Relaxed structures from a DFT study of these cases:
- an O vacancy with 2 N in place of 2 O beside it near the interface of amorphous La2O3 on amorphous SiO2
- an O vacancy near the interface of amorphous La2O3 on amorphous SiO2

They can include metastable forms and reference structures, such as a clean host or a free molecule. Learned potentials proposed many of the starting structures, and made any amorphous part.

A periodic cell (La36N2O121Si35, charge -1, net moment 1 μB), relaxed in r2SCAN:
194
Lattice="11 0 0 0 11 0 0 0 26.0342" pbc="T T T"
La 4.86 10.506 0.129
O 4.651 5.722 0.237
La 1.347 0.887 0.406
O 5.837 8.044 0.385
O 0.933 8.178 0.369
O 7.429 10.822 0.615
O 2.677 3.406 0.656
O 9.981 0.454 0.801
La 8.662 3.026 0.789
O 0.101 3.319 0.88
La 10.259 6.479 0.877
O 2.925 10.388 1.099
La 2.756 6.968 1.432
O 6.211 3.362 1.539
O 8.73 5.031 2.18
La 7.241 9.012 2.463
O 5.342 10.522 2.539
O 0.839 6.095 2.552
O 9.52 8.334 2.559
La 6.344 5.367 2.751
O 1.383 1.166 2.911
O 8.542 2.055 2.879
La 2.511 3.658 3.074
O 3.97 5.615 3.187
La 10.055 0.166 3.28
La 6.235 1.614 3.369
O 2.635 8.266 3.376
La 3.048 10.581 3.455
O 6.361 7.521 4.032
O 4.047 2.486 4.199
La 9.528 4.004 4.221
La 0.204 7.667 4.158
O 8 10.322 4.393
O 6.98 4.085 4.533
O 0.446 9.98 4.812
O 1.048 3.78 4.856
O 10.155 1.762 5.02
La 4.005 7.235 5.045
O 10.033 5.861 5.604
O 6.188 1.387 5.791
La 1.282 1.631 5.79
O 3.039 10.803 5.874
La 7.411 8.638 6.049
O 1.746 7.495 6.081
La 5.303 3.596 6.167
La 8.416 1.081 6.392
O 3.764 5.372 6.492
La 1.372 5.238 6.676
O 5.233 8.466 6.736
La 1.321 9.58 7.031
O 8.752 3.136 7.523
La 4.848 10.819 7.51
O 10.597 0.301 7.692
O 1.595 2.939 7.7
O 7.382 10.415 7.664
La 8.808 5.666 7.786
O 8.873 8.004 7.752
O 6.453 4.993 7.968
O 4.983 2.26 8.306
O 10.981 5.248 8.531
O 2.747 10.399 8.561
La 4.961 6.841 8.866
La 10.582 2.752 9.091
La 9.291 9.886 9.144
La 7.05 3.054 9.276
La 3.179 3.244 9.469
O 4.888 9.105 9.895
O 8.861 1.38 10.008
O 8.693 4.548 10.101
N 3.127 5.956 10.068
La 0.869 6.061 10.515
O 0.082 8.598 10.495
O 1.04 3.635 10.726
La 2.881 10.125 10.773
O 2.658 1.382 10.914
N 6.146 6.573 11.006
O 8.497 9.854 11.379
O 6.52 2.426 11.601
O 4.121 3.676 11.692
La 6.349 8.84 11.665
La 7.985 5.407 12.098
La 8.493 1.15 12.208
La 4.285 6.008 12.359
O 4.823 10.619 12.379
Si 5.409 3.138 12.531
La 1.92 2.667 12.609
La 10.243 8.799 12.64
O 10.54 6.312 12.727
O 0.018 1.339 12.958
O 1.652 9.606 13.001
O 1.847 5.133 13.098
O 8.85 3.338 13.234
O 5.993 4.472 13.219
O 8.144 7.665 13.337
O 4.71 2.071 13.567
Si 4.76 0.447 13.736
Si 0.515 5.653 13.844
O 5.623 7.726 13.832
O 9.437 10.675 14.041
Si 10.595 0.723 14.411
O 3.35 0.158 14.493
Si 2.09 10.123 14.455
O 6.131 0.184 14.602
Si 7.061 7.705 14.554
Si 9.469 3.452 14.704
O 10.764 4.462 14.675
O 0.928 6.819 14.942
O 0.867 10.985 15.142
O 10.017 2.013 15.265
O 2.552 8.843 15.348
O 3.521 6.287 15.389
O 7.322 9.012 15.508
O 7.38 6.461 15.57
O 8.296 4 15.706
Si 2.256 7.311 15.721
Si 6.705 10.427 15.92
O 5.632 4.653 16.184
Si 7.225 5.053 16.317
Si 4.234 5.358 16.556
O 7.805 0.333 16.699
O 3.103 4.256 16.944
O 5.444 10.229 16.922
O 2.1 7.289 17.342
O 0.963 2.861 17.702
O 4.486 6.35 17.824
O 7.58 5.119 17.921
Si 8.274 1.102 18.031
O 9.881 1.303 18.076
O 7.542 2.539 18.189
Si 2.374 3.496 18.165
Si 3.346 7.372 18.386
O 3.926 8.854 18.533
Si 5.185 9.841 18.458
O 3.392 2.328 18.62
Si 10.735 2.526 18.707
O 9.743 3.804 18.863
Si 8.118 3.909 18.855
O 6.526 9.131 19.076
O 4.822 0.184 19.291
O 7.888 0.305 19.376
O 1.96 4.491 19.389
Si 3.741 1.265 19.785
O 2.864 6.898 19.83
Si 7.606 9.877 20.038
O 2.395 0.492 20.244
O 0.338 2.144 20.168
O 9.037 9.143 20.277
O 7.62 4.041 20.391
Si 2.508 5.496 20.532
Si 1.062 0.983 21.04
O 4.362 2.129 21.009
O 3.859 4.797 21.073
O 0.007 10.778 21.149
O 0.368 8.193 21.24
Si 10.261 9.367 21.348
O 6.825 10.102 21.428
O 1.485 5.892 21.738
Si 4.383 3.501 21.863
Si 7.452 3.779 21.974
Si 1.358 7.438 22.29
O 2.906 7.988 22.31
O 8.024 2.323 22.448
O 5.874 3.801 22.361
O 1.577 1.562 22.455
O 8.135 4.974 22.804
O 9.565 9.373 22.794
Si 6.298 10.062 22.926
O 4.761 9.617 23.132
O 3.464 3.327 23.184
Si 3.884 8.305 23.545
O 6.361 0.542 23.582
Si 2.377 2.2 23.715
O 0.825 7.734 23.784
O 7.18 9.017 23.781
Si 7.58 1.615 23.858
O 4.889 7.13 23.992
O 8.979 7.099 24.036
Si 8.757 8.68 23.983
Si 8.311 5.628 24.276
O 8.8 0.774 24.531
O 1.246 3.005 24.582
O 3.236 1.284 24.716
O 0.917 10.305 24.745
O 7.056 2.704 24.89
O 3.021 8.657 24.878
O 6.887 5.887 25.032
Si 1.323 8.803 24.98
O 9.255 4.851 25.278
O 9.189 9.276 25.421
Si 5.576 6.768 25.455
La 4.89 3.34 25.718
O 1.293 5.512 25.843
Si 8.848 10.82 25.893
Si 1.277 3.933 25.982

A periodic cell (La36N2O121Si35, charge -3, net moment 1 μB), relaxed in r2SCAN:
194
Lattice="11 0 0 0 11 0 0 0 26.0342" pbc="T T T"
Si 1.332 3.922 0.05
La 4.862 10.488 0.12
O 5.718 8.016 0.315
O 0.917 8.2 0.327
La 1.359 0.879 0.504
O 7.434 10.785 0.595
O 9.992 0.423 0.78
La 8.69 3.024 0.783
O 2.671 3.347 0.82
O 0.081 3.337 0.893
La 10.325 6.446 0.939
O 2.945 10.348 1.103
La 2.828 7.057 1.373
O 6.261 3.377 1.527
O 8.794 4.992 2.195
La 7.225 8.952 2.443
O 9.522 8.274 2.534
O 5.362 10.456 2.494
O 0.928 6.088 2.586
O 8.589 2.009 2.82
La 6.463 5.342 2.807
O 1.271 0.921 2.917
O 4.089 5.742 2.887
La 10.031 0.018 3.28
La 6.294 1.543 3.319
La 2.662 3.859 3.332
O 2.695 8.293 3.384
La 3.119 10.615 3.495
O 4.053 2.245 4.041
O 6.381 7.482 4.031
La 9.591 3.888 4.239
La 0.175 7.551 4.244
O 7.923 10.242 4.326
O 6.974 4.016 4.534
O 0.966 3.641 4.9
O 0.263 9.813 4.941
O 10.082 1.625 5.018
La 3.99 7.166 4.95
O 3.574 4.922 5.531
O 9.893 5.83 5.546
O 6.239 1.362 5.681
La 1.18 1.487 5.84
O 2.943 10.678 5.934
La 7.388 8.549 6.041
O 1.781 7.361 6.078
La 5.301 3.446 6.153
La 8.39 0.995 6.425
La 1.511 5.112 6.831
O 5.21 8.263 6.762
La 1.266 9.421 7.112
O 8.696 3.071 7.514
O 7.327 10.307 7.62
O 10.537 0.184 7.712
La 8.754 5.6 7.715
O 8.855 7.931 7.734
La 4.812 10.595 7.652
O 1.478 2.756 7.75
O 6.315 4.929 7.92
O 4.985 2.069 8.255
O 10.854 5.183 8.534
O 2.686 10.221 8.655
N 2.875 5.413 8.923
La 4.866 6.748 8.958
La 10.502 2.771 9.167
La 9.217 9.805 9.154
La 6.972 2.989 9.256
La 3.14 3.033 9.433
O 5.06 9.249 9.74
O 8.767 1.35 10.02
O 8.594 4.468 10.075
La 1.044 6.03 10.362
O 10.955 8.524 10.415
O 1.04 3.647 10.762
La 2.937 9.994 10.868
O 2.648 1.297 11.059
N 6.059 6.517 11.075
O 8.463 9.84 11.421
O 6.45 2.461 11.581
La 6.278 8.78 11.637
O 4.081 3.801 11.677
La 7.955 5.378 12.048
La 8.402 1.108 12.216
O 4.937 10.683 12.379
Si 5.351 3.202 12.501
La 1.918 2.656 12.634
La 10.251 8.756 12.578
O 10.607 6.285 12.655
La 4.293 6.09 12.751
O 10.916 1.447 12.956
O 1.523 9.756 13.024
O 8.76 3.337 13.248
O 1.914 5.114 13.209
O 6.008 4.454 13.277
O 8.176 7.617 13.373
O 4.638 2.124 13.537
Si 4.772 0.506 13.72
Si 0.525 5.65 13.821
O 5.665 7.685 13.987
O 9.469 10.667 14.057
Si 10.563 0.785 14.399
O 3.384 0.141 14.484
Si 2.039 10.219 14.459
O 6.133 0.308 14.635
O 10.723 4.475 14.641
Si 7.14 7.733 14.608
Si 9.421 3.476 14.69
O 0.878 6.817 14.965
O 0.894 0.174 15.159
O 9.941 2.043 15.288
O 3.485 6.382 15.425
O 2.419 8.915 15.371
O 7.375 9.104 15.476
O 8.284 4.061 15.727
O 7.473 6.571 15.716
Si 2.176 7.375 15.735
Si 6.722 10.493 15.902
O 5.641 4.778 16.19
Si 7.248 5.127 16.356
Si 4.23 5.448 16.57
O 7.819 0.379 16.707
O 5.463 10.251 16.907
O 3.121 4.322 16.958
O 2.062 7.347 17.366
O 0.97 2.913 17.712
O 4.472 6.433 17.841
Si 8.29 1.145 18.03
O 7.575 5.156 17.969
O 9.899 1.337 18.111
O 7.561 2.581 18.182
Si 2.382 3.551 18.166
Si 3.318 7.441 18.393
Si 5.181 9.888 18.441
O 3.901 8.924 18.533
O 3.394 2.376 18.616
Si 10.751 2.568 18.725
O 9.755 3.842 18.884
Si 8.128 3.938 18.873
O 6.511 9.17 19.075
O 4.826 0.238 19.267
O 7.875 0.354 19.37
O 1.968 4.542 19.391
Si 3.751 1.316 19.781
O 2.862 6.945 19.838
Si 7.595 9.925 20.026
O 0.364 2.195 20.186
O 9.032 9.194 20.24
O 2.411 0.542 20.257
O 7.623 4.041 20.402
Si 2.509 5.542 20.541
O 4.381 2.18 20.995
Si 1.078 1.025 21.062
O 3.848 4.836 21.096
O 0.018 10.817 21.122
O 0.333 8.225 21.203
Si 10.248 9.418 21.321
O 6.826 10.158 21.416
O 1.468 5.939 21.727
Si 4.384 3.535 21.882
Si 7.455 3.783 21.987
Si 1.329 7.491 22.264
O 2.863 8.068 22.251
O 8.01 2.317 22.442
O 5.877 3.842 22.358
O 1.577 1.582 22.487
O 8.171 4.961 22.798
O 9.537 9.443 22.754
Si 6.281 10.103 22.909
O 4.734 9.675 23.061
O 3.467 3.326 23.189
Si 3.864 8.359 23.479
O 6.34 0.572 23.579
O 0.796 7.784 23.75
Si 2.398 2.196 23.761
O 4.898 7.189 23.849
O 7.162 9.05 23.751
Si 7.565 1.633 23.869
O 8.974 7.13 23.898
Si 8.744 8.705 23.934
Si 8.322 5.674 24.251
O 8.783 0.784 24.527
O 3.278 1.278 24.733
O 1.309 3.01 24.657
O 0.931 10.353 24.724
O 3.009 8.673 24.822
O 7.047 2.739 24.877
O 6.888 5.962 24.957
Si 1.31 8.845 24.956
O 9.252 4.929 25.283
Si 5.52 6.767 25.333
O 9.191 9.273 25.372
La 4.864 3.32 25.799
O 1.365 5.495 25.89
Si 8.853 10.808 25.879
O 4.545 5.691 26.014

A periodic cell (La36N2O121Si35, charge +4, net moment 2 μB), relaxed in r2SCAN:
194
Lattice="11 0 0 0 11 0 0 0 26.0342" pbc="T T T"
La 1.39 0.864 0.308
O 4.67 5.842 0.318
O 5.94 8.131 0.321
O 0.974 8.189 0.418
La 8.768 2.976 0.647
O 2.681 3.604 0.622
O 7.465 10.859 0.644
La 10.137 6.616 0.748
O 10.025 0.462 0.767
O 0.106 3.308 1.005
O 3.138 10.567 1.001
La 2.626 6.768 1.448
O 5.461 3.19 1.688
O 8.656 5.061 2.018
La 7.279 9.034 2.461
O 5.444 10.561 2.499
O 0.562 6.049 2.571
La 6.329 5.338 2.715
O 9.59 8.546 2.664
O 1.466 1.075 2.827
O 8.641 2.121 2.785
La 3.099 3.436 2.962
La 10.161 0.159 3.192
O 2.595 8.18 3.312
La 3.172 10.492 3.333
La 6.449 1.577 3.43
O 3.992 5.583 3.377
La 10.202 4.086 3.693
O 6.388 7.539 4.069
La 0.282 7.709 4.159
O 6.584 3.935 4.4
O 8.069 10.427 4.384
O 3.889 1.957 4.516
O 1.476 3.763 4.642
O 10.379 1.894 4.899
O 0.639 10.104 4.935
La 4.083 7.386 5.085
La 1.543 1.605 5.496
O 10.279 5.682 5.461
O 3.544 9.966 5.748
O 6.422 1.432 5.836
La 7.627 8.566 6.02
O 1.806 7.469 6.127
La 5.299 3.534 6.195
La 8.703 1.071 6.283
La 1.574 5.133 6.56
O 3.964 5.52 6.833
La 1.591 9.588 6.999
O 5.569 8.171 7.065
La 5.164 10.846 7.198
O 1.857 2.781 7.535
O 8.994 3.024 7.616
La 9.07 5.528 7.598
O 7.559 10.382 7.564
O 9.025 7.884 7.703
O 10.743 0.238 7.812
O 6.656 4.889 7.89
O 5.253 2.123 8.283
O 0.204 5.131 8.429
La 5.198 6.491 8.613
O 3.131 10.774 8.614
La 10.807 2.493 8.989
La 7.281 2.967 9.24
La 9.338 9.845 9.16
La 3.237 2.21 9.362
O 9 1.345 10.068
O 8.913 4.731 10.137
N 3.036 6.942 10.404
O 0.134 8.831 10.549
La 0.664 5.753 10.55
O 1.177 3.563 10.653
N 3.84 7.836 10.761
La 2.307 9.883 10.833
O 6.234 6.522 10.987
O 2.33 1.074 11.119
O 4.097 3.684 11.343
O 8.342 9.769 11.381
O 6.576 2.496 11.493
La 6.294 8.713 11.772
La 8.012 5.314 12.128
O 4.809 10.507 12.224
La 8.498 1.138 12.259
Si 5.321 3.139 12.279
La 1.915 2.638 12.674
La 4.19 6.003 12.727
O 10.459 6.242 12.697
La 10.121 8.771 12.736
O 10.987 1.425 13.038
O 1.798 5.156 13.039
O 5.824 4.441 13.107
O 1.436 9.564 13.069
O 4.582 2.019 13.236
O 8.793 3.337 13.263
O 8.025 7.621 13.329
Si 4.688 0.406 13.55
Si 0.465 5.645 13.846
O 5.571 7.614 13.845
O 9.456 10.67 14.024
O 3.258 0.16 14.283
O 6.012 0.222 14.502
Si 10.572 0.753 14.474
Si 2.009 10.13 14.47
O 10.755 4.426 14.65
Si 7.008 7.694 14.62
Si 9.417 3.458 14.748
O 0.876 6.853 14.878
O 0.848 0.028 15.199
O 9.916 2.01 15.306
O 3.441 6.266 15.344
O 2.546 8.846 15.302
O 7.208 9.094 15.401
O 8.254 4.078 15.7
O 7.352 6.517 15.66
Si 2.193 7.329 15.712
Si 6.595 10.51 15.871
O 5.577 4.711 16.137
Si 7.168 5.081 16.378
O 7.726 0.405 16.606
Si 4.166 5.364 16.575
O 3.044 4.26 16.938
O 5.37 10.29 16.894
O 2.031 7.306 17.312
O 0.865 2.924 17.709
O 4.411 6.399 17.793
Si 8.204 1.123 17.983
O 9.809 1.337 18.045
O 7.488 5.12 17.969
O 7.455 2.55 18.165
Si 2.296 3.512 18.175
Si 3.275 7.424 18.372
Si 5.119 9.887 18.443
O 3.848 8.908 18.472
O 3.298 2.331 18.622
Si 10.654 2.544 18.726
O 9.635 3.797 18.94
Si 8.015 3.892 18.896
O 6.447 9.143 19.053
O 4.769 0.22 19.295
O 7.826 0.287 19.302
O 1.922 4.524 19.392
Si 3.68 1.293 19.798
O 2.788 6.957 19.812
Si 7.558 9.874 19.996
O 0.288 2.145 20.168
O 2.361 0.508 20.305
O 8.99 9.153 20.278
O 7.446 4.001 20.413
Si 2.477 5.542 20.512
O 4.293 2.189 21.019
O 3.869 4.882 21.021
Si 1.008 0.998 21.058
O 10.956 10.792 21.179
O 0.339 8.202 21.265
Si 10.224 9.372 21.335
O 6.791 10.126 21.405
O 1.473 5.9 21.747
Si 4.301 3.575 21.838
Si 7.329 3.802 21.999
Si 1.333 7.439 22.295
O 2.886 7.986 22.33
O 1.495 1.591 22.497
O 7.927 2.376 22.53
O 5.764 3.813 22.483
O 8.031 5.024 22.785
O 9.547 9.349 22.802
Si 6.283 10.042 22.894
O 3.307 3.485 23.135
O 4.752 9.603 23.183
Si 3.883 8.272 23.544
O 6.335 0.496 23.63
Si 2.305 2.303 23.692
O 0.828 7.707 23.82
O 7.161 9.005 23.774
Si 7.505 1.612 23.896
O 4.909 7.102 23.991
Si 8.735 8.675 23.979
O 8.939 7.093 24.149
Si 8.271 5.608 24.262
O 8.78 0.835 24.563
O 3.271 1.485 24.713
O 1.159 3.014 24.651
O 0.98 10.271 24.761
O 3.061 8.597 24.922
O 6.929 2.614 25.015
Si 1.367 8.76 24.993
O 6.854 5.812 25.091
O 9.246 4.797 25.215
O 9.178 9.282 25.426
La 4.813 3.57 25.508
Si 5.608 6.826 25.455
O 1.11 5.542 25.871
Si 8.869 10.831 25.879
Si 1.199 3.964 26.023
La 5.021 10.455 26.029

A periodic cell (La36N2O121Si35, charge +3, net moment 3 μB), relaxed in r2SCAN:
194
Lattice="11 0 0 0 11 0 0 0 26.0342" pbc="T T T"
O 5.802 8.2 0.285
La 1.293 0.817 0.377
O 4.701 5.853 0.369
O 0.851 8.097 0.352
O 7.358 10.941 0.552
La 8.613 2.97 0.74
O 2.75 3.256 0.669
La 10.41 6.167 0.706
O 9.911 0.506 0.81
O 0.116 3.492 0.863
O 2.947 10.373 1.079
La 2.768 7.126 1.403
O 5.983 3.291 1.522
O 8.705 5.042 2.117
La 7.211 9.15 2.392
O 5.324 10.713 2.439
O 0.902 6.099 2.524
La 6.285 5.386 2.729
O 1.336 1.163 2.839
O 8.53 2.129 2.868
La 2.477 3.824 3.031
O 9.478 8.735 2.982
La 10.05 0.19 3.29
O 3.968 5.65 3.344
O 2.612 8.344 3.344
La 3.056 10.647 3.423
La 6.344 1.62 3.466
O 6.339 7.625 3.908
La 0.255 7.726 4.12
La 9.527 4.082 4.174
O 7.848 10.588 4.37
O 3.598 2.462 4.537
O 6.822 4.054 4.501
O 0.971 3.91 4.781
O 0.616 10.158 4.892
O 10.164 1.86 5.017
La 4.036 7.462 5.055
La 1.357 1.75 5.591
O 9.983 5.942 5.591
O 6.171 1.479 5.84
O 3.457 10.115 5.811
La 7.657 8.633 5.867
O 1.712 7.558 6.093
La 5.175 3.625 6.176
La 8.442 1.184 6.386
La 1.396 5.282 6.646
O 3.798 5.621 6.756
O 5.576 8.27 6.781
La 1.472 9.688 6.981
La 5.068 10.707 7.444
O 1.67 2.942 7.572
O 8.846 3.225 7.582
O 7.528 10.413 7.556
O 8.972 8.042 7.713
O 10.669 0.372 7.753
La 8.897 5.731 7.802
O 6.505 5.055 7.971
O 5.122 2.229 8.293
O 0.099 5.306 8.582
La 5.01 6.78 8.558
O 2.907 10.912 8.58
La 10.655 2.684 9.008
La 9.346 9.913 9.079
La 7.095 3.115 9.268
La 3.104 2.271 9.363
O 4.891 8.997 9.733
O 8.901 1.422 9.991
O 8.67 4.752 10.21
O 0.267 8.524 10.508
La 0.874 5.95 10.612
O 1.181 3.565 10.659
N 3.285 6.862 10.65
La 2.748 9.804 10.755
N 5.957 6.469 10.971
O 2.509 0.999 11.177
O 8.427 9.791 11.295
O 4.076 3.652 11.425
O 6.507 2.371 11.499
La 6.3 8.806 11.568
La 8.486 1.115 12.181
Si 5.314 3.08 12.318
La 8.065 5.303 12.268
O 4.832 10.463 12.326
La 1.922 2.588 12.644
La 10.233 8.762 12.623
O 10.535 6.222 12.725
La 4.212 5.967 12.874
O 10.969 1.378 12.971
O 1.589 9.512 13.003
O 5.902 4.371 13.111
O 1.847 5.107 13.119
O 8.837 3.296 13.242
O 4.586 1.994 13.325
O 8.101 7.63 13.252
Si 4.716 0.386 13.639
O 5.619 7.649 13.792
Si 0.502 5.598 13.891
O 9.447 10.619 13.957
O 3.313 0.102 14.396
Si 10.567 0.691 14.401
Si 2.049 10.076 14.439
O 6.073 0.225 14.547
Si 7.07 7.705 14.525
Si 9.443 3.389 14.735
O 10.76 4.379 14.671
O 0.891 6.773 14.967
O 0.844 10.963 15.113
O 9.937 1.938 15.278
O 2.508 8.809 15.35
O 3.478 6.274 15.417
O 7.287 9.055 15.391
O 7.404 6.456 15.515
O 8.258 4.003 15.665
Si 2.196 7.298 15.779
Si 6.642 10.45 15.877
O 5.61 4.707 16.137
Si 7.213 5.064 16.316
Si 4.2 5.335 16.61
O 7.73 0.336 16.684
O 5.376 10.169 16.842
O 3.077 4.219 16.935
O 2.059 7.26 17.383
O 0.92 2.825 17.699
O 7.576 5.12 17.902
O 4.445 6.326 17.861
Si 8.219 1.092 18.033
O 9.83 1.278 18.081
O 7.504 2.542 18.172
Si 2.322 3.474 18.168
Si 3.312 7.358 18.431
Si 5.151 9.822 18.403
O 3.89 8.839 18.527
O 3.355 2.337 18.653
Si 10.701 2.485 18.724
O 9.712 3.769 18.893
Si 8.093 3.9 18.851
O 6.508 9.117 18.991
O 4.806 0.18 19.215
O 1.891 4.509 19.348
O 7.825 0.297 19.378
Si 3.725 1.231 19.768
O 2.845 6.88 19.875
Si 7.553 9.848 20.001
O 2.391 0.44 20.23
O 0.334 2.097 20.174
O 8.986 9.135 20.283
O 7.552 4.064 20.37
Si 2.45 5.46 20.527
Si 1.06 0.923 21.031
O 4.364 2.06 21.02
O 3.775 4.713 21.065
O 0.314 8.149 21.233
O 10.988 10.736 21.166
Si 10.219 9.336 21.34
O 6.718 10.011 21.378
O 1.445 5.853 21.748
Si 4.351 3.443 21.847
Si 7.39 3.831 21.949
Si 1.308 7.4 22.271
O 2.847 7.985 22.323
O 5.82 3.818 22.376
O 1.608 1.461 22.465
O 7.982 2.396 22.465
O 8.035 5.068 22.766
O 9.548 9.318 22.809
Si 6.274 9.995 22.895
O 3.477 3.246 23.212
O 4.735 9.586 23.225
O 6.389 0.478 23.546
Si 3.825 8.27 23.553
Si 2.42 2.082 23.711
O 7.151 8.93 23.739
Si 7.529 1.626 23.825
O 0.774 7.668 23.781
O 4.815 7.072 24.007
Si 8.731 8.662 24.005
O 8.977 7.085 24.208
Si 8.25 5.625 24.261
O 8.798 0.876 24.528
O 1.289 2.868 24.62
O 3.295 1.187 24.738
O 0.86 10.246 24.768
O 6.918 2.644 24.903
O 2.964 8.605 24.907
Si 1.258 8.735 24.959
O 6.829 5.871 25.065
O 9.172 4.729 25.192
O 9.106 9.337 25.432
Si 5.57 6.854 25.451
La 4.896 3.607 25.587
O 1.53 5.431 25.778
Si 8.797 10.887 25.855
Si 1.395 3.854 25.957
La 4.835 10.534 26.028

A periodic cell (La36N2O121Si35, charge +3, net moment 1 μB), relaxed in r2SCAN:
194
Lattice="11 0 0 0 11 0 0 0 26.0342" pbc="T T T"
La 4.993 10.453 0.052
La 1.357 0.873 0.315
O 4.684 5.822 0.343
O 5.92 8.128 0.331
O 0.948 8.176 0.461
O 2.644 3.628 0.648
La 8.737 2.982 0.675
O 7.442 10.854 0.666
O 10.004 0.455 0.777
La 10.095 6.612 0.797
O 0.074 3.282 0.988
O 3.093 10.574 1.009
La 2.597 6.702 1.482
O 5.412 3.123 1.681
O 8.611 5.032 2.03
La 7.24 9.003 2.475
O 5.393 10.531 2.506
O 0.512 6 2.598
O 9.541 8.461 2.646
La 6.269 5.317 2.715
O 1.431 1.073 2.806
O 8.607 2.103 2.795
La 3.041 3.359 2.999
La 10.132 0.142 3.196
O 2.544 8.135 3.308
O 3.929 5.527 3.36
La 3.097 10.455 3.351
La 6.428 1.541 3.462
La 10.151 4.055 3.749
O 6.338 7.488 4.043
La 0.232 7.659 4.176
O 6.502 3.894 4.369
O 8.032 10.4 4.357
O 3.825 1.883 4.572
O 1.432 3.716 4.675
O 10.347 1.843 4.882
O 0.618 10.073 4.893
La 4.032 7.345 5.112
O 10.235 5.631 5.492
La 1.481 1.581 5.579
O 3.51 9.871 5.715
O 6.43 1.431 5.85
La 7.59 8.527 6.013
O 1.751 7.425 6.104
La 5.246 3.541 6.202
La 8.71 1.028 6.316
La 1.516 5.105 6.606
O 3.904 5.49 6.819
O 5.536 8.127 7.045
La 1.515 9.534 6.977
La 5.115 10.813 7.138
O 8.998 3.016 7.541
O 1.711 2.766 7.583
O 9.071 7.885 7.595
O 7.505 10.333 7.552
La 9.036 5.515 7.697
O 10.701 0.185 7.777
O 6.607 4.837 7.872
O 5.126 2.065 8.216
O 0.206 5.209 8.51
O 3.061 10.7 8.519
La 5.191 6.508 8.672
La 10.668 2.579 9.133
La 7.198 2.844 9.133
La 9.323 9.791 9.13
La 3.147 2.147 9.353
O 8.842 1.245 10.005
O 8.943 4.407 10.037
O 0.188 8.718 10.436
O 1.276 3.503 10.628
La 0.95 5.804 10.576
O 6.726 6.664 10.555
N 3.121 6.987 10.598
La 2.339 9.687 10.655
N 4.091 7.803 10.974
O 2.491 0.904 11.145
O 4.029 3.667 11.312
O 6.598 2.722 11.416
O 8.468 9.708 11.372
La 6.367 8.638 11.721
La 8.064 5.235 11.959
La 8.288 1.033 12.214
Si 5.317 3.282 12.225
O 5.8 10.928 12.292
La 1.988 2.541 12.629
O 10.532 6.236 12.602
La 10.168 8.733 12.681
O 10.884 1.559 12.785
La 4.027 6.124 12.849
O 1.534 9.479 12.925
O 5.794 4.646 12.962
O 1.764 5.04 13.149
O 4.709 2.157 13.289
O 8.67 3.295 13.264
O 8.086 7.558 13.331
Si 5.045 0.564 13.556
Si 0.422 5.64 13.845
O 5.616 7.63 13.83
O 3.598 10.903 13.911
O 9.631 10.666 13.965
Si 10.665 0.866 14.245
Si 2.178 10.168 14.229
Si 7.053 7.692 14.595
Si 9.334 3.458 14.717
O 10.567 4.554 14.677
O 1.158 0.348 14.773
O 6.103 0.498 14.792
O 0.86 6.895 14.841
O 10.004 2.04 15.2
O 2.469 8.956 15.277
O 7.225 9.145 15.31
O 3.398 6.379 15.385
O 8.165 4.017 15.716
O 7.369 6.549 15.7
Si 2.133 7.438 15.707
Si 6.652 10.507 15.96
O 5.528 4.797 16.131
Si 7.14 5.096 16.372
Si 4.127 5.45 16.59
O 7.812 0.264 16.79
O 5.397 10.197 16.93
O 3.009 4.339 16.951
O 1.99 7.442 17.313
O 0.861 2.961 17.731
O 4.358 6.468 17.823
O 7.446 5.098 17.972
Si 8.249 1.099 18.096
O 9.846 1.347 18.103
O 7.47 2.518 18.204
Si 2.295 3.55 18.179
Si 3.22 7.492 18.397
Si 5.129 9.898 18.491
O 3.309 2.362 18.584
O 3.836 8.951 18.582
Si 10.662 2.581 18.76
Si 8 3.887 18.903
O 9.624 3.821 18.956
O 6.469 9.184 19.107
O 4.791 0.271 19.288
O 1.928 4.522 19.429
O 7.887 0.332 19.464
Si 3.687 1.337 19.776
O 2.699 6.985 19.813
Si 7.565 9.893 20.076
O 0.293 2.186 20.206
O 2.366 0.552 20.285
O 8.985 9.142 20.341
O 7.436 4.002 20.424
Si 2.458 5.568 20.534
O 4.282 2.251 20.99
O 3.869 4.948 21.044
Si 1.017 1.017 21.064
O 10.971 10.8 21.174
O 0.333 8.211 21.311
Si 10.229 9.39 21.378
O 6.76 10.114 21.463
Si 4.291 3.62 21.839
O 1.454 5.902 21.776
Si 7.319 3.799 22.011
Si 1.319 7.437 22.338
O 2.874 7.98 22.366
O 1.505 1.579 22.511
O 7.897 2.363 22.539
O 5.754 3.833 22.488
O 8.034 5.014 22.794
O 9.553 9.392 22.846
Si 6.26 10.036 22.953
O 3.286 3.505 23.122
O 4.732 9.593 23.243
Si 3.863 8.257 23.589
O 6.307 0.496 23.671
Si 2.299 2.321 23.699
O 7.157 8.997 23.806
Si 7.484 1.611 23.917
O 0.814 7.694 23.86
O 4.889 7.081 24.014
Si 8.735 8.678 24
O 8.948 7.094 24.125
Si 8.275 5.612 24.268
O 8.754 0.823 24.576
O 1.149 3.032 24.646
O 3.265 1.515 24.725
O 0.971 10.252 24.782
O 6.919 2.63 25.022
O 3.041 8.567 24.966
Si 1.35 8.743 25.041
O 6.865 5.835 25.097
O 9.24 4.798 25.225
La 4.783 3.542 25.545
Si 5.603 6.816 25.474
O 9.16 9.273 25.455
O 1.067 5.544 25.883
Si 8.842 10.825 25.9
Si 1.166 3.968 26.029
